Computed values

## La3Cu (space group #62)
DFT-r2SCAN results
cell length a: 7.150 Å
unit cell dimension b: 10.48 Å
unit cell dimension c: 6.723 Å
crystallographic density D_x: 6.332 g cm⁻³
mean distance to the closest neighbouring atom: 2.982 Å
separation of the closest pair of atoms: 2.971 Å

## B7P3As2Sb2 (space group #160), Bi substitutional on Sb (Bi(Sb)) (site 2 of 2), sublattice concentration 1/8
DFT-r2SCAN results
cell length a: 3.416 Å
unit cell dimension c: 58.67 Å
doped-site bond distance d_avg, averaged over the 4 nearest neighbours: 2.244 Å
ΔV/V (per-atom volumes): 0.527 %

## Ti3Si (space group #63), Bi substitutional on Si (Bi(Si)), sublattice concentration 1/8
DFT-r2SCAN results
remark: doubtful: the cells may differ in a second way, such as a distortion that only some of them made, so their differences needn't come from the stated change
cell length a: 6.074 Å
unit cell dimension b: 9.219 Å
unit cell dimension c: 4.542 Å
doped-site bond distance d_avg, averaged over the 12 nearest neighbours: 2.915 Å
ΔV/V (per-atom volumes): 2.886 %

## La2NiSn4 (space group #38)
DFT-r2SCAN results
cell length a: 4.519 Å
unit cell dimension b: 4.548 Å
unit cell dimension c: 17.97 Å
crystallographic density D_x: 7.294 g cm⁻³
mean distance to the closest neighbouring atom: 2.826 Å
separation of the closest pair of atoms: 2.513 Å

## GaAl2BP4 (space group #156)
DFT-HSE06 results
cell length a: 3.690 Å
unit cell dimension c: 12.34 Å
crystallographic density D_x: 2.949 g cm⁻³
mean distance to the closest neighbouring atom: 2.215 Å
separation of the closest pair of atoms: 1.984 Å

## tristrontium dibismuthide (space group #148)
DFT-r2SCAN results
cell length a: 9.934 Å
unit cell dimension c: 21.31 Å

## YZrB4 (space group #191)
DFT-r2SCAN results
cell length a: 3.219 Å
unit cell dimension c: 7.449 Å
crystallographic density D_x: 5.549 g cm⁻³
mean distance to the closest neighbouring atom: 2.116 Å
separation of the closest pair of atoms: 1.858 Å

## Sr2HfTe4 (space group #55)
DFT-HSE06 results
cell length a: 8.237 Å
unit cell dimension b: 13.40 Å
unit cell dimension c: 4.439 Å
crystallographic density D_x: 5.856 g cm⁻³
mean distance to the closest neighbouring atom: 2.996 Å
separation of the closest pair of atoms: 2.851 Å

## PtNiSi (space group #129), In substitutional on Si (In(Si)), sublattice concentration 1/8
DFT-r2SCAN results
cell length a: 3.574 Å
unit cell dimension c: 6.122 Å
doped-site bond distance d_avg, averaged over the 9 nearest neighbours: 2.623 Å
ΔV/V (per-atom volumes): 3.134 %

## ordered Mg0.5Zn0.5Ga3 (space group #123)
DFT-PBEsol results
cell length a: 4.066 Å
unit cell dimension c: 8.421 Å

## enargite (Cu3AsS4), Sb substitutional on Cu (Sb(Cu)) (site 1 of 2), sublattice concentration 1/12
DFT-r2SCAN results
cell length a: 7.640 Å
unit cell dimension b: 6.485 Å
unit cell dimension c: 6.109 Å
doped-site bond distance d_avg, averaged over the 4 nearest neighbours: 2.643 Å
ΔV/V (per-atom volumes): 4.516 %

## Cd2Zn2Se3Te (space group #6), Tl substitutional on Cd (Tl(Cd)) (next to 4 Se), 25% Tl-doped
DFT-r2SCAN results
cell length a: 7.132 Å
unit cell dimension b: 4.270 Å
unit cell dimension c: 7.347 Å
doped-site bond distance d_avg, averaged over the 4 nearest neighbours: 2.826 Å
ΔV/V (per-atom volumes): 2.935 %

## HfZr2Au2NiAl3 (space group #38)
DFT-r2SCAN results
cell length a: 4.036 Å
unit cell dimension b: 11.57 Å
unit cell dimension c: 6.752 Å
crystallographic density D_x: 9.420 g cm⁻³
mean distance to the closest neighbouring atom: 2.618 Å
average nearest-neighbor distance around Au (CN = 9): 2.794 Å

## BaAu2SnS4 (space group #23), O substitutional on S (O(S)), sublattice concentration 1/16
DFT-r2SCAN results
cell length a: 6.494 Å
unit cell dimension b: 8.050 Å
unit cell dimension c: 8.131 Å
doped-site bond distance d_avg, averaged over the 2 nearest neighbours: 2.037 Å
ΔV/V (per-atom volumes): -0.899 %

## Nb2W2Ge3Si5 (space group #25), Sb substitutional on Ge (Sb(Ge)) (site 2 of 3), sublattice concentration 1/6
DFT-r2SCAN results
cell length a: 4.676 Å
unit cell dimension b: 4.678 Å
unit cell dimension c: 8.153 Å
doped-site bond distance d_avg, averaged over the 10 nearest neighbours: 2.758 Å
ΔV/V (per-atom volumes): 1.953 %

## PdAu6 (space group #123), Hg substitutional on Au (Hg(Au)) (10-fold site), sublattice concentration 1/24
DFT-r2SCAN results
cell length a: 4.003 Å
unit cell dimension c: 8.097 Å
doped-site bond distance d_avg, averaged over the 10 nearest neighbours: 2.882 Å
ΔV/V (per-atom volumes): 0.518 %